When rhombohedral Ge3Te4 (R-3m) is calculated with PET-OMat-S (machine-learned potential) (remark: doubtful: it includes the strain energy of another functional's geometry), the formation energy is -0.04 eV per atom.
We ran HSE06 on trigonal HfTiN (P3m1) and found that its density of states within about 0.2 eV of the Fermi level is 0.583 states/eV per atom and its mean Fermi velocity is 3.632 10⁵ m/s.
We ran HISS on a 2D sheet of rhombohedral CBiO3 (R-3m) (1 layer thick) and found that its ionization energy is 6.18 eV.
We ran HSE06 on the (100) surface of KPbF2Br (Cmcm) (8.9 Å film) and found that its surface energy is 0.28 J/m².
We ran GGA-PBEsol on Sr substituting for Ca in CaRuPd2Ga4 (R-3m) (1 in 4) and found that its substitution energy is 0.03 eV.
When a (1 0 0) slab of tetragonal YPtZnAl2 (I4mm) (slab thickness = 6.1 Å) is calculated with GGA-PBEsol, the surface energy is 1.55 J/m².
We ran HSE06 on a (0 1 0) slab of orthorhombic Ti5In (Amm2) (slab thickness = 7.3 Å) and found that its theoretical band gap is 0.00 eV.
We ran HSE06 on Sn substituting for In in InGa3 (P4mm) (1 in 8) (remark: doubtful) and found that its density of states within about 0.4 eV of the Fermi level is 0.337 states/eV per atom.
When a (0 1 0) slab of monoclinic CaLaAgTe3 (P2_1/m) (slab thickness = 10.8 Å) is calculated with r²SCAN, the electron affinity is 3.90 eV.
We ran HSE06 on a (10-10) slab of trigonal BaV2CoO8 (P-3) (slab thickness = 8.9 Å) (remark: doubtful: this k-mesh is coarse for a metal) and found that its electron affinity is 7.24 eV.
When orthorhombic NiPS (Pca2_1) is calculated with HSE06, the density of states within about 0.4 eV of the Fermi level is 0.457 states/eV per atom.
When an oxygen atom occupying a fluorine lattice site (OF) in rhombohedral NaLi2MoF6 (R-3) (substitution level 1/24) is calculated with HSE06, the theoretical widest gap near the Fermi level is 2.370 eV, the theoretical gap between filled and empty levels is 2.370 eV, the net spin moment of the cell is 11 μB and the largest spin moment on one atom is 2.003 μB.
When the neutral carbon self-interstitial (C_i) in trigonal Ti2C (dititanium carbide) (P-3m1) (cell size N_atoms = 27) is calculated with r²SCAN, the largest shift of a host atom is 0.118 Å.
When a (1 0 0) slab of tetragonal GdPt2Si2 (P4/nmm) (slab thickness = 6.3 Å) is calculated with BEEF-vdW (remark: doubtful: it includes the strain energy of another functional's geometry), the surface energy is 1.36 J/m².
We ran SCAN on neutral antisite tellurium on the tungsten sublattice (TeW) (site 2 of 2) in trigonal W2CrSe4Te2 (P3m1) (cell size N_atoms = 36) (remark: doubtful: the moment doesn't fit the electron count, so bands are partly filled on this k-mesh) and found that its theoretical gap between filled and empty levels is 0.000 eV.
We ran GGA-PBEsol on a (110) surface slab of Sc2HfCu (about 9 Å thick, orientation given in the ordered crystal's axes, with silver in place of the outermost copper) and found that its work function is 3.55 eV.
We ran HSE06 on a (10-10) slab of trigonal In3PAs2 (P-3m1) (slab thickness = 13.7 Å) (remark: doubtful: it includes the strain energy of another functional's geometry) and found that its surface energy is 0.66 J/m².
We ran GGA-PBEsol on monoclinic CuSbS2 (copper antimony disulfide) (C2/c) and found that its density of states within about 0.2 eV of the Fermi level is 0.221 states/eV per atom.
We ran r²SCAN on rhombohedral Sr3Sn2GeF18 (R32) and found that its energy of mixing from SrSnF6 and SrGeF6 in the P312 structure is 1.131 meV/atom.
When a (11-20) slab of trigonal Co2Pd3Ni (P3m1) (slab thickness = 5.3 Å) is calculated with HSE06, the magnetic moment is 0.99 μB per atom.
We ran LDA on a (0001) slab of trigonal Ag8Cu (P-31m) (slab thickness = 13.9 Å) and found that its work function is 4.88 eV.
When a (1 0 0) slab of tetragonal Ca2Pd3 (P4/mbm) (slab thickness = 3.5 Å) is calculated with r²SCAN+rVV10+SOC, the density of states within about 0.2 eV of the Fermi level is 0.454 states/eV per atom.
We ran r²SCAN+D3(BJ) on Mo2ReS5Te (Cm) and found that its volume is 19.2 Å³ per atom.
We ran HSE06 on trigonal Ca2Pd6Sn (P-3m1) and found that its theoretical band gap is 0.00 eV.